Calculated properties

At the PET-OMAD-S (machine-learned potential) level, YSc2Pd3 (P4/mmm) shows an enthalpy of formation of -0.88 eV per atom.
At the GGA-PBEsol level, Ba2SrCaTe4 (P2/m, No. 10) shows an enthalpy of formation of -1.73 eV per atom.
At the GGA-PBEsol level, TaMo3Ru10Co2 (I4/mmm) shows an enthalpy of formation of -0.05 eV per atom.
According to GAM, Mn2Fe5 (P-1, No. 2) (remark: doubtful: it includes the strain energy of another functional's geometry) has an enthalpy of formation of 0.10 eV per atom.
According to r2SCAN meta-GGA, Pb4SnS5 (R-3m, No. 166) (remark: doubtful: it includes the strain energy of another functional's geometry) has an enthalpy of formation of -0.61 eV per atom.
According to r2SCAN meta-GGA, SrS2 (C2/c, No. 15) has an enthalpy of formation of -1.65 eV per atom.
At the r2SCAN meta-GGA level, WMo2AlN4 (P3m1) shows an enthalpy of formation of -0.49 eV per atom.
At the r2SCAN meta-GGA level, Sc3Se (Cmcm, No. 63) shows an enthalpy of formation of -0.91 eV per atom.
At the SevenNet-l3i5 (machine-learned potential) level, Co7Ni (Fm-3m) shows an enthalpy of formation of -0.01 eV per atom.
At the r2SCAN+D3(BJ) level, ZrTa2MoS8 (Pmm2, No. 25) shows an enthalpy of formation of -1.28 eV per atom.
At the rev-vdW-DF2 level, a sheet of Hf2ZrTaSe8 (Pm) (1 layer) shows an enthalpy of formation of -1.11 eV per atom.
According to r2SCAN+rVV10, Ta3WMo8 (Immm, No. 71) (remark: doubtful: it includes the strain energy of another functional's geometry) has an enthalpy of formation of -0.14 eV per atom.
According to GGA-PBEsol, Ca3Ag2Zn7 (R-3m, No. 166) has an enthalpy of formation of -0.25 eV per atom.
According to GGA-PBEsol, Mg3Ga (R-3m, No. 166) has an enthalpy of formation of -0.09 eV per atom.
At the SCAN level, KSnH (Ama2, No. 40) (remark: doubtful: it includes the strain energy of another functional's geometry) shows an enthalpy of formation of -0.24 eV per atom.
According to r2SCAN meta-GGA, In6NP3As2 (Cm, No. 8) has an enthalpy of formation of -0.23 eV per atom.